First-principles data

## diamond-cubic Ge (space group #227), substitutional Hg (Hg_Ge), q = 0, S = 1, approximately C3v symmetry, experimental lattice
r2SCAN on HSE06 geometries results
remark: the ground state is unsure; probably depends on the cell's size; sensitive to the k-mesh
total germanium spin population: 1.83 electrons
total mercury spin population: 0.17 electrons